F-covered Ge(111) with one adatom bound to each topmost Ge, etch step (*Ge)3GeF + H(g) → (*Ge)2GeHF + *Ge• (H• breaking the Ge-Ge back bond), 1.25 nm² surface cell | r²SCAN+rVV10 | d(Ge–H) of the new bond in the product: 1.53 Å
amorphous GaZnO_x (Ga/Zn = 1/1), Zn atom (with a share of the trapped electrons; neighbours O at 1.88, 2.09 and 2.23 Å; nearest metal Ga at 2.34 Å; 1.87 Å from the defect) at an O vacancy (charge 0; the missing O was bonded to 2 Ga and 1 Zn; nearest metals Ga at 1.4 Å, Zn at 1.9 Å, Ga at 2.0 Å, Ga at 3.3 Å and Ga at 3.4 Å) | r2SCAN (remark: a learned potential made the glass) | increase in s-electron count within the atomic sphere relative to the same atom without the defect: 0.12